Simulation summary

With RPBE-D3//r²SCAN+rVV10, we obtain for AlCl₃ on wurtzite ZnO(0001) fluorinated with 5.6 nm⁻² bridging F (coverage 0.92 per nm², intact) (remark: not checked against measurements; partly dissociated, with a bond stretched by over 18%; the slab has an unscreened polarization field; counts from the monomer, though the vapour can be largely dimers; at best metastable, as a reacted form is lower in r2SCAN+rVV10; a bond of the surface opens) an adsorption energy, defined as E(adsorbate/surface) − E(surface) − E(free adsorbate) of -3.21 eV.

Calculations on an O vacancy (charge +1; the missing O was bonded to 1 In, 1 Ga and 1 Zn; nearest metals In at 2.3 Å, Zn at 2.6 Å, Zn at 2.8 Å, Ga at 2.9 Å and In at 3.1 Å) in amorphous InGaZnO4 of low density (5.24 g/cm³) with HSE06 on r²SCAN geometries (remark: not checked against measurements; a learned potential made the glass; it may ionize in a larger cell; this form is never the stable one in HSE06) yield an overall ESR hyperfine broadening from In, Ga and H nuclei (standard deviation σ) of 605.7 mT, a standard deviation of the full EPR spectrum due to In, Ga and H hyperfine splittings excluding the largest-contributing nucleus of 19.5 mT and a normalized participation ratio of the spin density (~170-atom cell) of 0.026.

With r²SCAN + defect scattering theory, we obtain for the $\mathrm{Ti_{Al}}$ defect in cubic aluminum (space group Fm$\bar{3}$m, #225) a dilute-limit defect resistivity per at.% of 6.17 μΩ cm per at.%.

With HSE06 ΔSCF on r²SCAN+rVV10 geometries, we obtain for an O atom (in C6H18N3O3Zr; bonded to C and O) of the adsorbed product of the step O-Zr(NMe2)3* + O3 → O-Zr(NMe2)2(NMeCH2-OOOH)* (earlier: Zr(NMe2)4 binds at O-H and loses NMe2 as HNMe2) on hydroxylated monoclinic ZrO2(-111), with 4.5 bridging OH per nm² (coverage 0.75 per nm²) (remark: its lab check passed, but had no case like this; the product may have lower forms; less sure, as electrons probably drifted into a level that the hole pulls down) an E$_B$(O 1s) (adsorbate-free surface E$_{vac}$ = 0, calibrated to one experimental line) of 538.46 eV and a binding energy offset of the oxygen 1s photoemission peak from the substrate's own peak of 3.83 eV.

With DLPNO-CCSD(T)/CBS//B3LYP-D4 plus ωB97M-V/SMD solvation, we obtain for HF-mediated Si–N bond cleavage in the SiF$_3$-NH$_2$ cluster model of SiN_x in water (3 added explicit waters, c(etchant) = 1 mol/L, along the associative path) (remark: this method missed its lab check) a ΔG(separated reactants → reactant complex) at 25 °C of 31.1 kJ/mol, a Gibbs free energy of the first transition state (Si-F bond formation and 2 H transfers) relative to the separated reactants at 25 °C of 39.8 kJ/mol, a free energy of intermediate 1 (adduct) at 25 °C with respect to the separated reactants of 3.3 kJ/mol, a relative free energy at 25 °C of the adduct formed as the second intermediate, with the sum of the isolated reactants set to zero of -55.4 kJ/mol, a ΔG‡ for Si-O bond formation via TS3 measured from the separated reactants at 25 °C of -41.1 kJ/mol and a Gibbs energy of the third reaction intermediate (adduct) minus the summed Gibbs energies of the individual reactants at 25 °C of -74.1 kJ/mol.

Calculations on wurtzite AlN with Mg on 25% of the cation sites and Ge on 25% of the cation sites (stress-free, one quasi-random Al24Mg12Ge12N48 cell) with PBEsol (remark: not checked against measurements) yield a lattice parameter a of 3.180 Å and a c-axis lattice constant of 5.091 Å.

With r²SCAN-D4//ωB97X-D3(BJ), we obtain for gaseous Mg(NH2)(NEt2) (name: amido(diethylamido)magnesium) (remark: not checked against measurements) a first vertical ionization energy of 7.01 eV, a first adiabatic ionization energy of 6.79 eV, an adiabatic electron affinity (AEA) of 0.31 eV and a first VDE of the corresponding monoanion of 1.01 eV.

With ωB97M-V//PBE0-D3(BJ), we obtain for the gas-phase reaction cyclo[CH2CH2CH2CH2CH2CH2CH2CH2] → cyclo[CH2CH2CH2CH2CH2CH2CHCH] + H2 (remark: not checked against measurements) a molar enthalpy of reaction at 298 K of 121.7 kJ/mol.

With scalar-relativistic r²SCAN, we obtain for an isolated pair of neutral B and Fe atoms (lowest electronic state found, spin-unrestricted) a total spin squared ⟨S²⟩ at an interatomic distance of 0.35 Å of 0.75, a total spin squared ⟨S²⟩ at an interatomic distance of 0.4 Å of 0.75, a total spin squared ⟨S²⟩ at an interatomic distance of 0.45 Å of 0.75, a total spin squared ⟨S²⟩ at an interatomic distance of 0.5 Å of 0.75, a total spin squared ⟨S²⟩ at an interatomic distance of 0.6 Å of 0.75 and a total spin squared ⟨S²⟩ at an interatomic distance of 0.7 Å of 0.75.

With LAK on r²SCAN geometries, we obtain for a Zn atom (bonded to 5 O; 3.80 Å from the defect) at an O vacancy (charge +2; the missing O was bonded to 4 In; nearest metals In at 2.1 Å, In at 2.2 Å, In at 2.4 Å, In at 2.8 Å and In at 3.6 Å) in amorphous In-Zn oxide (In:Zn = 5:1) (remark: such values missed their lab check; a learned potential made the glass) a ⁶⁷Zn NMR quadrupolar coupling parameter C_Q of 30.4 MHz.

Calculations on a Ga atom (bonded to 5 O; to 4 O without the defect; 2.72 Å from the defect) at interstitial H (charge -1; as a hydroxyl; nearest metals Ga at 2.4 Å, Ga at 2.6 Å, Ga at 2.7 Å, Ga at 2.8 Å and Ga at 2.9 Å) in amorphous form of Ga$_2$O$_3$ with r2SCAN (remark: not checked against measurements; a learned potential made the glass; metals trap two of the electrons, and in HSE06 such forms are almost never as stable as charge +1; includes a lasting rearrangement of the glass; without the cell's charged background, about 0.2 eV higher per unit of positive charge; with the core hole its sign may differ) yield a Ga 1s binding energy shift in the initial-state approximation, relative to the Ga mean in the pristine film of -0.07 eV and a change in the atom's initial-state Ga 1s binding energy on introducing the defect of -0.28 eV.

With r²SCAN+rVV10, we obtain for the etch reaction NiO(s) + 2 Hhfac(g) → Ni(hfac)2(g) + H2O(g) of bulk crystalline NiO (space group Fm-3m) (remark: a structure isn't fully relaxed; another spin state is close in energy) an overall reaction energy, normalized per atom removed of 0.18 eV.

Calculations on Al(N(CH₃)₂)Cl₂* → AlCl₂* + N(CH₃)₂* on the Al-terminated Al₃Ti(110) surface with rev-vdW-DF2 (remark: this method puts whole depositions too far uphill) yield a ΔE$_{rxn}$ (species adsorbed separately) of 0.33 eV.

Calculations on a 5-atom In cluster on bare monoclinic HfO2(-111) (lowest heaped or upright form) with r²SCAN+rVV10 yield a d$_{min}$(In-In) in the cluster of 2.92 Å, a shortest distance to a surface O atom of 2.28 Å, a Bader net charge on the supported cluster (positive = electron-deficient) of 0.64 e, a Σm_Hirshfeld over the cluster atoms (spin only) of 0.6 Bohr magnetons and an adhesion energy from a single-point free-cluster reference at the supported geometry (positive if bound) of 3.66 eV.

With HSE06, we obtain for orthorhombic PtLuGe (space group Pnma, #62) (structure optimized with r2SCAN, axes chosen so that c > a > b) a ρ₀λ product along a (constant mean free path approximation) of 20.7 ×10⁻¹⁶ Ω m², a ρλ along the b axis at constant λ of 11.7 ×10⁻¹⁶ Ω m², a product of bulk resistivity and electron mean free path for current along c, with constant mean free path of 26.9 ×10⁻¹⁶ Ω m² and a constant-mean-free-path ρλ (harmonic mean over the three principal axes) of 17.6 ×10⁻¹⁶ Ω m².

With r²SCAN+rVV10, we obtain for polar orthorhombic (Pca21) Hf0.5Zr0.5O2 with Ti on 12.5% of the cation sites ((111) film at 0% biaxial strain, one quasi-random Hf14Zr14Ti4O64 cell) (remark: not checked against measurements) an ε$_r$^S (static, mean) of 27.7, an out-of-plane static relative permittivity of the film, strain-clamped of 26.7, a mean optical dielectric constant of 5.14, an ε$_a$ at fixed strain (static, long axis) of 22.9, a strain-clamped static dielectric constant ε$_{bb}$ of 29.8 and a static dielectric constant along the polar c axis at fixed strain of 30.3.